Calculated properties

1. CH2NCH2* on Ni/Si-terminated NiSi(111): r2SCAN+rVV10//rev-vdW-DF2 (remark: the same calculation in rev-vdW-DF2 missed its lab check) formation energy (against CH4(g), NH3(g) and H2(g)) 1.30 eV